Relaxed structures from a DFT study of the reaction O-SnMe(NMe2)2* + NH3 → O-SnMe(NH2)(NMe2)* + HNMe2 (co-reactant's ligand exchange; following O-H* + SnMe(NMe2)3 → O-SnMe(NMe2)2* + HNMe2; the grafted Sn is bonded to one O of the surface) on α-cristobalite SiO2(101) with 4.9 single silanols per nm²

They can include metastable forms, forms that only their symmetry keeps from distorting, and reference structures, such as a clean host or a free molecule. Many lattices were held, and may come from another functional. Learned potentials proposed many of the starting structures, and made any amorphous part.

A slab (3 C, 26 H, 2 N, 64 O, 32 Si and 1 Sn atoms), relaxed in r2SCAN+rVV10 with the first 40 atoms held:
128
Lattice="12.8567 0 0 -2.0524 12.6918 0 0 0 25" pbc="T T F"
H 7.08 2.814 6
H 3.353 5.987 6
H -0.375 9.16 6
H 8.755 12.333 6
H 1.73 0.184 6.474
H 10.859 3.357 6.474
H 7.132 6.53 6.474
H 3.405 9.703 6.474
O 5.86 1.102 7.332
O 2.133 4.275 7.332
O 11.262 7.448 7.332
O 7.535 10.621 7.332
Si 6.589 2.542 7.355
Si 2.862 5.715 7.355
Si -0.866 8.888 7.355
Si 8.264 12.061 7.355
Si 2.254 0.294 7.843
O 9.266 0.518 7.774
Si 11.383 3.467 7.843
O 5.539 3.691 7.774
Si 7.656 6.64 7.843
O 1.812 6.864 7.774
Si 3.929 9.813 7.843
O 10.942 10.037 7.774
O 0 2.816 7.898
O 9.129 5.989 7.898
O 5.402 9.162 7.898
O 1.675 12.335 7.898
Si 5.232 0.017 8.345
O 2.383 1.84 8.29
Si 1.505 3.19 8.345
O 11.512 5.013 8.29
Si 10.634 6.363 8.345
O 7.785 8.186 8.29
Si 6.907 9.536 8.345
O 4.058 11.358 8.29
O 7.806 2.577 8.414
O 4.078 5.75 8.414
O 0.351 8.923 8.414
O 9.48 12.096 8.414
Si 10.774 11.237 8.848
Si 9.11 1.72 8.854
O 10.409 2.679 8.865
Si 5.378 4.891 8.851
O 6.68 5.848 8.866
Si 1.652 8.066 8.854
O 2.955 9.021 8.867
O -0.774 12.187 8.869
O 5.243 0.644 9.837
O 1.53 3.838 9.818
O 10.679 7.01 9.821
O 6.914 10.18 9.827
O 5.19 4.293 10.341
O 10.505 10.655 10.328
O 8.953 1.151 10.359
O 1.476 7.491 10.356
O 0.125 2.133 11.239
O 9.217 5.327 11.202
Si 4.596 0.398 11.298
Si 0.879 3.568 11.262
Si 10.002 6.744 11.253
O 5.48 8.518 11.255
Si 6.269 9.934 11.282
O 1.752 11.676 11.259
O -0.161 4.76 11.604
O 8.974 7.94 11.591
O 3.592 1.612 11.663
O 5.259 11.133 11.66
Si 11.054 10.822 11.839
Si 9.433 1.368 11.893
Si 5.68 4.514 11.869
Si 1.943 7.7 11.894
O -0.338 10.161 11.936
O 7.156 3.907 12.115
O 10.904 0.759 12.168
O 5.801 6.085 12.212
O 3.415 7.094 12.162
O -1.651 12.379 12.245
O 9.55 2.936 12.271
O 2.035 9.26 12.302
Si 1.159 10.625 12.348
O 5.766 0.399 12.417
Si 12.467 1.09 12.379
O 2.043 3.618 12.378
Si 8.697 4.302 12.351
O 11.152 6.752 12.393
Si 4.971 7.458 12.376
O 7.45 9.935 12.389
Si -0.378 5.893 12.741
Si 8.759 9.059 12.743
O 8.368 0.606 12.835
Si 3.357 2.76 12.791
O 4.644 3.747 12.844
O 0.889 6.896 12.832
O 10.041 10.043 12.838
Si 5.064 12.273 12.798
O -0.103 1.754 13.844
O 8.91 5.024 13.806
O 1.181 11.311 13.787
O 5.213 8.079 13.86
H 0.834 1.789 14.1
H 9.817 4.986 14.142
H 6.135 8.236 14.112
O 2.976 2.144 14.232
O -0.711 5.181 14.172
H 8.674 7.383 14.217
O 8.434 8.317 14.161
H -0.34 4.302 14.314
O 4.93 11.67 14.292
H 4.358 10.896 14.505
H 3.646 1.601 14.749
H 1.883 8.596 14.84
H 5.584 0.526 15.348
H 3.419 7.947 15.413
N 4.635 0.599 15.715
C 2.612 8.646 15.652
Sn 1.706 11.441 15.667
N 3.161 10.001 15.765
H -0.774 12.127 16.363
H -0.599 10.365 16.524
H 4.696 1.006 16.644
H 2.122 8.307 16.58
H 4.952 9.42 16.678
C -0.133 11.327 16.738
C 4.106 10.09 16.876
H 4.503 11.105 16.959
H 3.67 9.795 17.845
H 0.013 11.438 17.812

A slab (3 C, 26 H, 2 N, 64 O, 32 Si and 1 Sn atoms), relaxed in r2SCAN+rVV10 with the first 40 atoms held:
128
Lattice="12.8567 0 0 -2.0524 12.6918 0 0 0 25" pbc="T T F"
H 7.08 2.814 6
H 3.353 5.987 6
H -0.375 9.16 6
H 8.755 12.333 6
H 1.73 0.184 6.474
H 10.859 3.357 6.474
H 7.132 6.53 6.474
H 3.405 9.703 6.474
O 5.86 1.102 7.332
O 2.133 4.275 7.332
O 11.262 7.448 7.332
O 7.535 10.621 7.332
Si 6.589 2.542 7.355
Si 2.862 5.715 7.355
Si -0.866 8.888 7.355
Si 8.264 12.061 7.355
Si 2.254 0.294 7.843
O 9.266 0.518 7.774
Si 11.383 3.467 7.843
O 5.539 3.691 7.774
Si 7.656 6.64 7.843
O 1.812 6.864 7.774
Si 3.929 9.813 7.843
O 10.942 10.037 7.774
O 0 2.816 7.898
O 9.129 5.989 7.898
O 5.402 9.162 7.898
O 1.675 12.335 7.898
Si 5.232 0.017 8.345
O 2.383 1.84 8.29
Si 1.505 3.19 8.345
O 11.512 5.013 8.29
Si 10.634 6.363 8.345
O 7.785 8.186 8.29
Si 6.907 9.536 8.345
O 4.058 11.358 8.29
O 7.806 2.577 8.414
O 4.078 5.75 8.414
O 0.351 8.923 8.414
O 9.48 12.096 8.414
Si 10.775 11.239 8.841
Si 9.106 1.718 8.853
O 10.409 2.674 8.867
Si 5.379 4.894 8.853
O 6.682 5.849 8.867
Si 1.649 8.066 8.853
O 2.956 9.017 8.868
O -0.773 12.188 8.871
O 5.261 0.648 9.832
O 1.554 3.816 9.831
O 10.663 7.001 9.828
O 6.946 10.164 9.831
O 8.921 1.13 10.347
O 10.511 10.655 10.32
O 5.194 4.334 10.358
O 1.434 7.499 10.351
O 0.139 2.105 11.236
Si 4.654 0.358 11.299
Si 0.919 3.524 11.279
O 9.296 5.287 11.26
Si 10.045 6.721 11.29
O 5.547 8.483 11.281
Si 6.34 9.897 11.299
O 1.864 11.609 11.255
O -0.116 4.709 11.638
O 3.605 1.533 11.677
O 9.011 7.898 11.676
O 5.321 11.086 11.68
Si -1.741 10.805 11.806
Si 9.452 1.308 11.868
Si 5.719 4.51 11.881
Si 1.968 7.654 11.872
O -0.275 10.142 11.852
O 10.929 0.673 12.047
O 3.447 7.029 12.006
O 7.193 3.884 12.064
O -1.589 12.357 12.247
Si 12.472 1.04 12.341
O 9.58 2.869 12.265
O 5.814 6.06 12.33
O 2.078 9.201 12.336
Si 1.214 10.572 12.322
O 5.838 0.403 12.4
O 2.086 3.532 12.4
Si 8.734 4.242 12.37
O 11.234 6.739 12.388
Si 4.968 7.435 12.377
O 7.523 9.9 12.4
O 8.432 0.53 12.849
Si 3.427 2.708 12.779
O 4.7 3.692 12.835
Si -0.324 5.856 12.761
O 0.963 6.831 12.842
Si 8.846 9.057 12.801
O 10.134 10.038 12.836
Si 5.098 12.229 12.806
O -0.141 1.7 13.813
O 1.19 11.277 13.751
O 8.865 4.889 13.855
O 5.14 8.05 13.872
H 4.978 8.993 14.008
H 9.761 5.062 14.173
O -0.656 5.154 14.197
O 4.856 11.497 14.228
O 3.273 2.085 14.28
H -0.351 4.244 14.298
O 8.726 8.449 14.296
H 0.456 1.187 14.405
H 8.033 7.796 14.44
H 2.449 1.599 14.454
H 4.201 11.925 14.835
H -1.768 11.308 14.95
H 4.828 0.982 15.421
Sn 1.126 11.737 15.634
N 1.447 0.224 15.71
H 10.158 12.578 15.749
N 4.938 0.057 15.837
C -1.765 12.003 15.794
H 0.126 9.373 16.407
H 1.883 9.39 16.698
H -1.781 11.423 16.73
H 5.232 0.182 16.801
H 0.537 1.769 16.816
H 2.308 1.807 16.818
C 0.959 9.959 16.798
C 1.439 1.145 16.856
H 1.429 0.625 17.828
H 0.779 10.194 17.848
